Simulation summary

## CuZnMo₂O₈ [P1]
hybrid DFT (HSE06) results
sizes of the largest moments within atomic spheres (Cu): 0.79 μB

## KNa₂CuF₈ [P-1]
hybrid DFT (HSE06) results
sizes of the largest moments within atomic spheres (Cu): 0.55 μB
sizes of the largest moments within atomic spheres (F): 0.48 μB

## ZnFeP₂O₇ [P2₁/c]
hybrid DFT (HSE06) results
sizes of the largest moments within atomic spheres (Fe): 3.47 μB

## Bi2NiTiO6 [R3]
hybrid DFT (HSE06) results
sizes of the largest moments within atomic spheres (Ni): 1.71 μB

## RbMnNpBr₆ [P-31c]
hybrid DFT (HSE06) results
sizes of the largest moments within atomic spheres (Mn): 4.57 μB
sizes of the largest moments within atomic spheres (Np): 3.77 μB

## GaTiSe₃ [P2₁/m]
hybrid DFT (HSE06) results
sizes of the largest moments within atomic spheres (Ti): 0.81 μB

## TlMgCrF₆ [Ima2]
hybrid DFT (HSE06) results
sizes of the largest moments within atomic spheres (Cr): 2.41 μB

## Ag₃MnF₆ [P2₁/c]
hybrid DFT (HSE06) results
sizes of the largest moments within atomic spheres (Mn): 3.31 μB